Simulation summary

| formula | case | functional | remark | quadrupole coupling C_Q of ¹⁷O [MHz] | field-gradient asymmetry η |
|---|---|---|---|---|---|
| amorphous-phase InGaZnO4 | O atom (bonded to 2 In and 2 Zn; 3.53 Å from the defect) at interstitial H (charge -1; as a hydroxyl; nearest metals Ga at 2.5 Å, In at 2.7 Å, In at 2.9 Å, In at 2.9 Å and Zn at 3.0 Å) | r2SCAN | such values missed their lab check; a learned potential made the glass; it may ionize in a larger cell; metals trap two of the electrons, and in HSE06 such forms are almost never as stable as charge +1; includes a lasting rearrangement of the glass | 1.88 | 0.79 |